Computed values

crystal, system, method, remark, result
Ir substituting for Hf in amorphous Hf41Si11N48, mean over sites, RPBE on r2SCAN geometries, not checked against measurements; a learned potential made the glass; some hops differ from the host atom's; some hops don't start from their lowest state; sites were chosen for an easy hop of the host's atom, "Eb(solute–V_Hf), neighbouring pair, positive for attraction -1.45 eV; difference in vacancy-mediated diffusion activation energy from Hf self-diffusion, taken as barrier difference less vacancy binding energy 0.80 eV"
Ag substituting for Hf in amorphous Hf41Si11N48, mean over sites, RPBE on r2SCAN geometries, not checked against measurements; a learned potential made the glass; some hops differ from the host atom's; sites were chosen for an easy hop of the host's atom, "Eb(solute–V_Hf), neighbouring pair, positive for attraction -0.37 eV"